formula  space group  theory  Fermi-level DOS including spin-orbit effects [per eV per atom]
Y5Cu2Bi  I4/mcm  r²SCAN  0.95